H/Si(111), reaction SnH4(g) + H* → SnH3* + H2(g) (exchange with a surface group; the molecule's Sn atom gives one of its own H atoms to the leaving group, and takes the surface's) at a surface Si atom, 1.15 nm² cell | transition-state theory on HSE06-D3(BJ)//r2SCAN+rVV10 with a ωB97M-V cluster correction (remark: not checked against measurements) | log10 of the reaction rate per free site (s⁻¹) from the gas phase at 1 Torr and 400 °C: -10.4 | log10 of the reaction rate per free site (s⁻¹) from the gas phase at 1 Torr and 600 °C: -6.8 | log10 of the reaction rate per free site (s⁻¹) from the gas phase at 1 Torr and 800 °C: -4.5 | log10 of the reaction rate per free site (s⁻¹) from the gas phase at 1 Torr and 1000 °C: -2.9 | log10(k/s⁻¹) from the adsorbed state at 400 °C: -3.1
(0001) surface of β-Si3N4 covered with NH2 (6.0 nm⁻²) and NH (6.0 nm⁻²), reaction N-H* + SiH2Me2 → N-SiHMe2* + H2 (first ligand exchange), 1.50 nm² cell | transition-state theory on HSE06-D3(BJ)//r2SCAN+rVV10 with a CCSD(T) cluster correction (remark: r2SCAN+rVV10 missed its lab check on barriers) | log10 of the reaction rate per free site (s⁻¹) from the gas phase at 1 Torr and 100 °C: -15.5 | log10 of the reaction rate per free site (s⁻¹) from the gas phase at 1 Torr and 200 °C: -12.1 | log10 of the reaction rate per free site (s⁻¹) from the gas phase at 1 Torr and 300 °C: -9.8 | log10 of the reaction rate per free site (s⁻¹) from the gas phase at 1 Torr and 400 °C: -8.2 | log10(k/s⁻¹) from the adsorbed state at 100 °C: -8.7 | log10(k/s⁻¹) from the adsorbed state at 200 °C: -4.3